DFT results

Within r2SCAN+rVV10, Ir₃Si (110) (I4/mcm) on ZrGeTe₄ (010) (Cmc2₁) is found to have a minimum distance across the interface d_min of 2.49 Å and an interface dipole potential of 0.655 eV.
1L WS₂/Pt (110) was studied in r2SCAN+rVV10, where its work of separation without relaxation equals 1.65 J/m2, its interlayer distance equals 2.19 Å, its contact work function equals 5.41 eV and its vacuum level (VL) shift due to the added sheet equals -0.625 eV.
Bi in Cu at 900 K was studied in DFT (r2SCAN), where its grain boundary segregation free energy equals -1.00 eV, its strongest segregation energy equals -1.52 eV and its ΔV per solute atom equals 16.3 Å3.
Within DFT (r2SCAN), Heusler Ni₂HfAl in Fm-3m, no. 225 is found to have a G-modulus of 50 GPa and a Young's modulus (Y) of 136 GPa.